Calculated properties

PBE+U run on Eu₆Ir₂N₆O (R3̄) finished: lattice constant a = 7.594 Å, lattice constant c = 15.99 Å
SCAN+rVV10 run on HgMnF₆ (C2/m) finished: largest spin moment on one atom = 2.709 μB
DFT (r2SCAN) run on SnPbGe₄Si₁₀ (Amm2) (remark: doubtful) finished: electron effective mass = 0.24 electron masses
r2SCAN+D3(BJ) run on CH7Ga3O (P-1), -2.4% biaxial strain in the (010) plane (remark: doubtful) finished: hole mass (harmonic mean over directions) = 1.121 m_e
SCAN run on Co₂Sn₃ (P4̄c2) finished: calculated band gap = 0.00 eV
hybrid DFT (HSE06) run on TiOF₂ (titanium oxyfluoride) (P4/mmm) finished: calculated smallest direct gap = 3.822 eV
DFT (LDA) run on Ir3AgCu2 (P3m1) finished: density of states within about 0.2 eV of the Fermi level = 0.843 states/eV per atom
PET-OMat-S (machine-learned potential) run on In4Ga3AlAs8 (P-4m2) finished: elastic constant C44 = 38.22 GPa, Poisson's ratio (Hill average) = 0.265, Vickers hardness (empirical estimate) = 4.449 GPa, longitudinal speed of sound in a polycrystal = 4.271 km/s, transverse speed of sound in a polycrystal = 2.415 km/s, elastic Debye temperature = 267.9 K
PET-OMAD-S (machine-learned potential) run on Li3AgLu4Se8 (P-3m1) finished: formation energy = -1.42 eV per atom
DFT (LDA) run on CdO (Fm-3m), +2% biaxial strain in the (001) plane, other dimensions held finished: density of states within about 0.2 eV of the Fermi level = 0.227 states/eV per atom, mean Fermi velocity = 2.296 10⁵ m/s, energy relative to the unstrained cell = 10.48 meV/atom, mean in-plane stress, positive in tension = 6.186 GPa
r2SCANh run on GaP (gallium phosphide) (Pa3̄) finished: calculated smallest direct gap = 0.977 eV; vs expt.: GaP (F-43m): smallest direct gap 2.78 eV (298 K, at zone centre)
DFT (r2SCAN) run on Fe₇Pt (I4/mmm) finished: bulk modulus = 195 GPa
DFT-PBEsol run on Pd₉Ni₂S (P4/mmm) finished: density of states within about 0.4 eV of the Fermi level = 1.476 states/eV per atom, spin polarisation near the Fermi level = -31.37 %, largest spin moment on one atom = 0.824 μB
DFT-PBEsol run on HfTiAg10 (I4/mmm), +0.5% uniaxial strain along [001] finished: calculated band gap = 0.00 eV
r2SCAN+D3(BJ) run on C₂₆H₂₆S₂ (P1̄), at 4 GPa (remark: without LO-TO splitting) finished: highest zone-center phonon = 3258 cm⁻¹
DFT-PBEsol run on AuSb₃O₆ (P2/m), at 10 GPa (remark: doubtful) finished: hole mass (harmonic mean over directions) = 1.938 m_e
hybrid DFT (HSE06) run on RbKH2I4 (I422), I422 order with 100% unlike pairs finished: volume = 37.9 Å³ per atom
rev-vdW-DF2 run on PdGeS₂Se (C2/m), +0.75% (010) biaxial strain finished: volume = 22.8 Å³ per atom
MACE-MPA-0 (machine-learned potential) run on IrCo₃Ni₄Ge₄ (P3m1) (remark: without LO-TO splitting) finished: highest zone-center phonon = 265 cm⁻¹
DFT (r2SCAN) run on Y₆FeAs₂ (P6̄2m) finished: magnetic moment = 0.25 μB per atom
DFT-PBEsol run on Ba₂Sb₂O₇ (C2/m), lattice parameters set to Ba₂As₂O₇ values finished: calculated smallest direct gap = 2.365 eV
DFT-PBEsol run on TiGa₂ (Cmmm), +1.2% [010] uniaxial strain finished: calculated band gap = 0.00 eV
DFT (r2SCAN) run on Co₄Al₂Si₃Ge (Cm), at 10 GPa finished: longest distance from Ge to its first shell of neighbours = 2.762 Å, change in volume = -4.679 %
DFT (r2SCAN) run on TiTcNiAl (F4̄3m) finished: formation energy = -0.60 eV per atom
BEEF-vdW run on LiP2VS6 (P2/c) (remark: not the ground state) finished: calculated band gap = 0.00 eV
MS-PBEl run on InScPt₂Ga₂ (P3̄m1), at 2.5 GPa (remark: doubtful: the cell may not be fully relaxed) finished: volume = 16.9 Å³ per atom
rigid-ion Morse (force field) run on Mg₂SiO₄ (magnesium orthosilicate) (P3̄m1), -1.6% (0001) biaxial strain finished: energy relative to the unstrained cell = 3.758 meV/atom, mean in-plane stress, positive in tension = -3.627 GPa
DFT-PBEsol run on Sc₂MnPt₉ (I4/mmm), I4/mmm ordering, 56% unlike pairs finished: density of states within about 0.4 eV of the Fermi level = 0.689 states/eV per atom, spin polarisation near the Fermi level = 16.39 %, largest spin moment on one atom = 3.779 μB, energy relative to the P4/mmm order = 2.028 meV/atom
PBEsol+DMFT run on Hf₄Nb₄Mo (I4/mmm) finished: largest lasting moment of a d shell in the paramagnet = 0.161 μB, largest instantaneous moment of a d shell = 1.753 μB, mass enhancement of the quasiparticles = 1.076
DFT (r2SCAN) run on HfSnPt₂S₈ (P2/m), +2% biaxial strain parallel to (001), zero out-of-plane strain finished: density of states within about 0.4 eV of the Fermi level = 0.195 states/eV per atom
r2SCAN+D3(BJ) run on Hf₃ZrSe₃Te₅ (P3m1), at 1 GPa finished: volume = 27.8 Å³ per atom
HISS+SOC run on AuCoO₂ (P6₃/mmc), -1.5% [0001] uniaxial strain finished: calculated band gap = 1.68 eV